Relaxed structures from a DFT study of a regular N atom (as a self-trapping site) near the interface of SiO2 on Si3N4

They can include metastable forms and reference structures, such as a clean host or a free molecule. Learned potentials proposed many of the starting structures, and made any amorphous part.

A periodic cell (H22N162O150Si194, charge -1, net moment 1 μB), relaxed in HSE06:
528
Lattice="11.3 11.3 0 -11.3 11.3 0 0.0291 0.0511 25.4063" pbc="T T T"
O -4.994 10.145 0.138
O 6.307 10.151 0.141
Si -4.431 8.625 0.246
Si 6.867 8.629 0.244
Si -8.08 9.729 0.306
Si 3.219 9.736 0.311
O -0.802 10.589 0.326
O 10.492 10.592 0.329
O -2.292 5.91 0.364
N 1.795 6.479 0.352
N -0.579 7.872 0.439
O -2.282 17.199 0.359
N 1.798 17.777 0.353
N -0.578 19.171 0.435
Si -1.668 2.26 0.705
Si -1.658 13.56 0.697
O 5 5.927 0.791
N -7.104 8.369 0.816
N 4.196 8.375 0.813
O 5.002 17.221 0.794
O -0.219 2.957 0.948
N 1.68 9.274 0.881
O -0.21 14.256 0.949
N 1.679 20.57 0.874
Si 1.151 2.034 1.067
N -7.517 11.146 1.08
N 3.783 11.15 1.091
Si 1.159 13.332 1.065
Si -5.169 16.104 1.084
Si 6.136 16.099 1.089
N -3 3.103 1.305
Si 3.483 3.839 1.326
Si -5.787 10.914 1.281
Si 5.514 10.916 1.288
N -2.992 14.404 1.291
Si 3.486 15.139 1.333
Si -1.288 6.62 1.416
Si -1.285 17.918 1.41
N -5.025 12.342 1.612
N 6.273 12.343 1.629
O -8.741 13.85 1.674
O 2.563 13.849 1.679
N -6.206 14.819 1.719
N 5.095 14.817 1.73
N -4.669 7.967 1.832
N 6.629 7.968 1.827
N -2.029 12.18 1.826
N 9.265 12.179 1.836
Si -0.674 11.135 1.884
Si 10.622 11.135 1.889
N -0.094 5.513 2.007
Si 1.526 6.14 1.973
N -0.088 16.816 2.006
Si 1.531 17.442 1.975
Si -3.519 12.905 2.072
Si 7.778 12.905 2.09
N 0.675 0.892 2.218
N 0.686 12.187 2.214
N 2.717 4.97 2.333
N 2.72 16.269 2.342
N -4.185 5.287 2.435
Si -6.263 8.422 2.379
Si 5.037 8.422 2.376
N -4.182 16.589 2.426
Si 1.31 9.2 2.579
Si 1.308 20.5 2.573
Si -5.776 13.461 2.715
Si 5.523 13.462 2.732
Si -3.262 3.9 2.818
N -6.093 10.063 2.796
N 5.21 10.061 2.801
Si -3.258 15.2 2.802
N -0.313 21.075 2.85
N -2.147 7.108 2.902
N -0.312 9.779 2.853
Si -7.543 11.028 2.877
Si 3.762 11.026 2.888
N -2.145 18.415 2.892
H -1.025 20.36 2.945
Si -3.902 6.927 2.959
H -1.022 9.063 2.952
Si -3.899 18.229 2.952
N 1.476 7.55 3.079
N 1.483 18.851 3.079
N -4.22 13.853 3.405
N 7.077 13.853 3.423
Si -0.317 4.619 3.461
H 3.626 6.895 3.474
N -8.917 10.195 3.499
N 2.391 10.188 3.513
Si -0.313 15.925 3.459
H 3.624 18.202 3.479
N -6.99 12.572 3.614
N 4.312 12.57 3.638
N 0.88 3.427 3.735
N -1.805 3.848 3.746
N -6.887 7.491 3.692
N 4.408 7.494 3.687
N 0.881 14.727 3.741
N -1.802 15.155 3.736
Si 0.708 1.696 3.836
Si 2.383 4.241 3.844
Si 0.717 12.994 3.829
Si 2.385 15.542 3.853
H -1.569 1.877 4.122
H -1.558 13.186 4.116
N -0.826 12.575 4.441
N -0.83 1.285 4.465
Si -1.643 6.707 4.538
Si -1.638 18.029 4.53
N -0.134 5.995 4.643
N -4.47 7.375 4.583
N 6.829 7.388 4.571
N -0.134 17.304 4.64
N 2.421 5.669 4.722
Si 1.348 6.918 4.726
N 2.419 16.969 4.732
Si 1.351 18.224 4.728
N -9.331 12.445 4.89
N 1.968 12.441 4.902
N 3.44 3.528 4.978
N 3.433 14.826 4.998
N -2.862 5.546 5.116
Si -9.404 10.721 5.095
Si 1.904 10.716 5.103
Si -7.768 13.165 5.091
Si 3.53 13.163 5.114
N -2.858 16.866 5.103
Si -6.052 7.205 5.166
Si 5.249 7.21 5.157
H -3.85 13.751 5.183
H 7.409 13.761 5.237
Si -2.264 4.014 5.47
Si -2.261 15.333 5.454
N 0.339 10.405 5.67
N 0.332 21.719 5.671
N -2.03 7.764 5.847
Si -1.004 11.597 5.772
Si 10.295 11.621 5.81
N -2.031 19.092 5.836
Si 3.319 4.989 5.95
Si -3.512 6.841 5.927
N -3.204 14.002 5.939
Si -3.507 18.163 5.914
N 4.878 5.668 6.003
N 8.066 14.01 5.982
Si 3.31 16.291 5.966
N 4.872 16.962 6.025
N 1.867 7.694 6.209
N -8.21 10.136 6.205
N 3.08 10.141 6.241
N 1.863 18.999 6.211
H -5.715 10.687 6.263
N -2.359 10.66 6.258
N 8.929 10.691 6.293
H -0.433 4.981 6.375
H 5.559 10.671 6.438
H -0.469 16.338 6.386
N 5.071 8.276 6.55
N -6.228 8.277 6.553
N -7.091 12.827 6.644
N -1.114 4.288 6.657
N 4.181 12.833 6.689
N -1.13 15.622 6.66
Si -7.938 8.529 6.795
Si 3.363 8.518 6.797
Si -1.996 9.069 6.89
Si -6.962 11.116 6.894
Si -1.991 20.391 6.9
Si 4.284 11.13 6.98
N -0.55 0.841 7.349
N -0.564 12.142 7.309
N 2.295 5.161 7.356
N -4.297 6.55 7.398
Si 0.358 10.63 7.379
N 2.281 16.469 7.371
Si -5.489 16.569 7.412
Si 5.797 16.565 7.441
N -4.289 17.86 7.383
Si 0.372 21.935 7.383
Si -3.813 13.778 7.523
Si 7.489 13.782 7.584
N -5.208 14.845 7.6
Si 1.844 6.778 7.736
N -3.597 9.153 7.728
N 7.705 9.16 7.744
Si -3.3 10.886 7.727
N 6.073 14.838 7.667
Si 1.833 18.095 7.742
Si 8.002 10.897 7.78
Si -4.97 8.134 7.853
Si 6.337 8.138 7.85
N -0.535 9.272 7.944
N -4.477 12.152 7.857
N 6.804 12.166 7.94
N -0.524 20.575 7.941
Si -6.592 13.844 8.044
N -9.644 11.489 8.127
N 1.63 11.501 8.145
Si 4.68 13.847 8.099
N 0.624 3.132 8.244
Si -1.014 3.756 8.243
Si -1.045 15.095 8.246
N 3.176 7.681 8.32
N 0.586 14.453 8.267
N 3.177 18.984 8.314
Si 0.531 12.789 8.408
Si 0.558 1.468 8.467
N -2.346 2.69 8.524
N -2.365 14.008 8.494
Si 1.987 4.041 8.613
N -7.016 10.791 8.601
Si 1.953 15.366 8.631
N 4.21 10.844 8.704
N 4.929 5.538 8.83
N 0.592 6.934 8.925
N -7.98 14.399 8.854
N 3.26 14.386 8.882
N 4.905 16.839 8.854
N 0.588 18.257 8.936
N -2.419 11.159 9.176
N 8.897 11.151 9.217
Si -5.614 11.65 9.175
Si 5.661 11.669 9.245
Si 0.245 8.583 9.29
Si 0.269 19.92 9.302
Si 4.311 7 9.431
Si -8.641 10.946 9.391
Si 2.59 10.961 9.436
Si 4.301 18.316 9.439
N -5.675 8.139 9.463
N 5.62 8.141 9.456
N -1.062 4.845 9.57
Si 9.445 12.749 9.639
Si -1.893 12.755 9.574
N -6.133 13.158 9.632
N -1.079 16.159 9.586
H -6.03 16.254 9.583
H 5.275 16.283 9.614
N 5.081 13.155 9.718
N 1.727 20.833 9.846
N 1.689 9.536 9.863
N -0.176 1.3 10.025
N -0.214 12.562 9.965
N 1.733 4.823 10.136
H -1.946 16.18 10.101
H -1.857 4.712 10.177
Si 0.265 5.716 10.184
N 1.695 16.137 10.157
Si 0.239 17.058 10.195
N -4.829 10.647 10.276
N 6.455 10.637 10.298
Si -7.665 13.549 10.369
Si 3.549 13.597 10.419
N -8.703 12.209 10.569
Si -3.25 11.173 10.664
Si 8.038 11.179 10.688
N 2.399 12.285 10.672
Si -5.433 9.145 10.836
Si 5.849 9.132 10.84
N -0.397 8.653 10.878
N -0.385 20.025 10.883
N 3.874 6.473 11.017
H -2.502 7.008 11.027
N -2.86 12.87 10.968
N 8.394 12.871 10.982
N 3.852 17.803 11.028
H -2.492 18.393 11.001
Si 2.948 4.985 11.325
Si 2.907 16.339 11.346
Si 0.643 12.144 11.366
Si 0.739 1.086 11.505
Si 1.166 9.188 11.458
Si 1.177 20.595 11.455
N -7.589 14.752 11.67
N 3.633 14.786 11.71
Si -1.325 18.887 11.747
N -0.125 6.223 11.82
Si -1.325 7.503 11.752
N -0.141 17.587 11.823
O -4.25 8.745 11.91
O 7.006 8.729 11.936
N -6.824 9.182 11.907
N 4.441 9.153 11.899
N -2.595 10.752 12.22
Si 3.755 7.609 12.301
Si -7.552 7.658 12.305
N -10.338 10.748 12.264
N 0.922 10.655 12.264
N 8.634 10.765 12.258
N 2.03 7.99 12.394
N 2.034 19.357 12.39
Si -2.222 12.462 12.478
Si 8.978 12.487 12.533
N -0.518 12.881 12.588
N -0.696 1.617 12.679
O 2.25 5.394 12.751
O 2.211 16.749 12.768
Si 1.156 6.577 12.917
O -5.702 16.021 12.94
O 5.579 16.019 12.946
Si 1.143 17.965 12.914
Si -3.863 9.935 12.989
Si 7.379 9.936 13.004
N 6.02 11.045 13.038
N -5.206 11.062 13.024
Si -6.788 14.813 13.239
N -1.692 8.135 13.302
Si 4.564 10.208 13.311
Si -6.695 10.259 13.305
Si 4.475 14.84 13.258
N -1.71 19.492 13.305
H -1.123 8.95 13.5
O 3.218 11.085 13.524
O -8.023 11.15 13.545
H -1.174 20.333 13.493
O -5.889 13.539 13.61
O 5.284 13.506 13.605
N 4.649 7.034 13.742
N -6.656 7.056 13.741
O -3.256 12.937 13.659
O 7.905 12.961 13.686
Si 1.659 10.716 13.794
Si -9.608 10.817 13.782
Si -5.312 5.959 13.906
O -3.861 6.74 13.877
Si -4.786 12.442 13.949
Si -5.295 17.248 13.907
O -3.85 18.043 13.887
Si 6.405 12.43 13.967
Si 0.044 1.92 14.136
Si 0.101 13.168 14.129
O 1.094 3.147 14.245
O 1.167 14.369 14.194
O 0.826 6.842 14.496
Si -2.895 7.923 14.499
O 0.819 18.232 14.493
Si -2.906 19.249 14.503
O 3.56 3.712 14.587
N -3.723 9.431 14.636
O 0.899 11.848 14.624
O -10.395 11.923 14.625
O 3.557 15.071 14.621
O 1.453 9.395 14.67
N 7.521 9.431 14.651
O 1.507 20.787 14.673
N -6.441 9.548 14.884
N 4.803 9.52 14.899
Si -6.794 7.927 15.227
Si 4.492 7.89 15.231
O -1.059 13.453 15.196
O -1.077 2.192 15.261
O -5.12 5.168 15.32
O -5.104 16.458 15.322
Si 2.203 3.299 15.414
Si 1.503 7.987 15.442
Si 2.215 14.596 15.419
Si 1.518 19.376 15.427
O -4.885 11.822 15.461
O 6.304 11.81 15.48
Si -5.006 10.185 15.615
Si 6.236 10.17 15.63
O 3.022 7.598 15.809
O 3.032 18.961 15.805
O -2.196 7.732 15.943
O -2.201 19.068 15.945
O 2.4 13.179 16.246
O -5.694 7.401 16.329
O 5.601 7.386 16.33
O -8.896 13.193 16.255
O 1.532 4.377 16.49
O 1.496 15.665 16.453
Si -4.992 5.975 16.708
Si -4.98 17.269 16.708
Si -1.059 1.99 16.841
O -0.825 5.766 16.845
Si -1.072 13.287 16.793
O -0.818 17.106 16.836
O 0.815 8.216 16.88
O 0.813 19.565 16.865
Si -2.02 6.776 17.23
O 6.126 9.947 17.247
O -5.136 9.964 17.231
O -2.556 12.837 17.166
O 8.751 12.84 17.204
Si -2.018 18.109 17.227
O 0.08 0.954 17.304
O -3.504 6.106 17.34
O 0.075 12.27 17.278
O -3.493 17.418 17.336
Si 0.207 4.66 17.421
Si -9.614 12.204 17.371
Si 1.679 12.192 17.369
Si 0.182 15.97 17.394
O -9.327 10.583 17.49
O 1.95 10.568 17.475
O -0.751 14.671 17.521
O -0.701 3.351 17.606
O -5.828 16.418 17.746
O 5.454 16.422 17.741
Si 1.212 9.238 18.088
Si 1.214 20.562 18.088
O -6.605 14.085 18.389
O 4.672 14.089 18.384
O -1.657 7.508 18.647
Si -5.461 10.763 18.608
Si 5.825 10.759 18.621
Si -3.327 13.081 18.552
Si 7.959 13.082 18.571
O -4.018 14.545 18.601
O 7.26 14.543 18.605
O -1.657 18.831 18.648
O -0.212 9.683 18.727
O -4.46 11.993 18.717
O 6.826 11.989 18.719
O -9.029 12.867 18.735
O 2.258 12.858 18.731
Si -5.492 15.206 18.74
Si 5.789 15.209 18.735
O -0.206 21.003 18.738
O -6.912 11.458 18.762
O 4.372 11.454 18.771
O 0.587 5.127 18.909
O 0.571 16.382 18.893
Si -7.469 12.936 19.134
Si 3.82 12.935 19.134
O 2.09 8.397 19.192
O 2.086 19.699 19.183
Si -1.329 8.835 19.538
Si -1.328 20.157 19.541
O -2.25 12.791 19.712
O 9.025 12.802 19.742
O -2.74 9.573 19.776
O 8.558 9.592 19.783
O -5.264 9.828 19.924
O 6.03 9.832 19.941
O 3.838 6.57 20.215
O -5.555 15.927 20.177
O 5.729 15.929 20.174
O 3.829 17.87 20.21
Si 0.736 4.977 20.504
Si 2.504 7.473 20.479
Si 0.728 16.267 20.491
Si 2.493 18.773 20.466
O 1.835 3.811 20.725
O -7.382 13.404 20.678
O 3.91 13.405 20.676
O 1.832 15.11 20.721
O 1.32 6.441 20.94
Si -3.934 9.836 20.853
Si 7.365 9.843 20.863
O 1.305 17.737 20.909
O -0.702 8.738 21.047
Si 4.839 5.613 21.08
Si 4.83 16.916 21.079
O -0.705 20.05 21.051
Si -2.334 12.28 21.243
O -0.648 4.547 21.294
Si 8.955 12.288 21.269
O -0.652 15.84 21.285
Si 3.129 3.241 21.506
O -3.638 11.317 21.495
O 7.654 11.319 21.519
Si 3.125 14.543 21.507
O -1.067 11.351 21.611
O 10.227 11.361 21.628
O 2.874 8.461 21.721
O 2.861 19.754 21.714
O 3.991 4.54 21.955
O -5.515 6.532 21.981
O 5.791 6.529 21.984
O -4.039 8.705 22.008
O 7.266 8.704 22.01
O -2.336 13.696 22.035
O 3.984 15.843 21.957
Si -0.468 9.946 22.134
O 8.958 13.704 22.06
Si -0.47 21.254 22.141
O 1.108 10.255 22.365
O 1.108 21.558 22.372
Si -1.259 3.553 22.464
Si -1.263 14.847 22.454
O -8.642 13.766 22.818
O 2.655 13.766 22.816
Si -4.496 7.399 22.876
Si 6.808 7.4 22.877
O -0.015 2.688 23
Si -9.121 9.201 22.963
Si 2.183 9.207 22.966
O -0.017 13.989 22.999
O -3.217 6.482 23.277
O -3.213 17.785 23.281
O -1.171 9.454 23.499
O -1.171 20.755 23.503
Si 1.405 2.946 23.685
O -1.969 4.336 23.694
Si 1.403 14.246 23.684
O -1.981 15.626 23.682
O 1.45 4.624 23.755
O 1.274 8.15 23.8
O 1.451 15.923 23.756
O 1.272 19.441 23.794
O 3.673 6.551 24.014
O 3.676 17.845 24.016
O -8.085 9.82 24.059
O 3.212 9.834 24.064
Si -2.968 5.366 24.44
N -5.189 7.784 24.396
N 6.11 7.79 24.393
Si -2.967 16.663 24.436
Si 2.537 5.51 24.587
Si 2.539 16.807 24.59
H -1.747 13.13 24.73
H 9.536 13.131 24.738
O 1.496 1.894 24.913
O 1.5 13.193 24.911
O -4.374 4.764 25.025
O -4.377 16.069 25.021
Si -6.593 7.164 25.142
Si 4.705 7.17 25.138
Si -1.341 9.268 25.091
Si -1.342 20.57 25.094
O 3.354 4.243 25.184
O 3.352 15.54 25.191
Si 1.076 7.997 25.391
O -2.859 8.884 25.355
O 8.441 8.884 25.356
Si 1.076 19.293 25.387
